Computed values

- SnPt2STe3Se2 (space group Cm, no. 8): optB88-vdW mean density of states in a window of roughly ±0.4 eV centred on E_F 0.245 states/eV per atom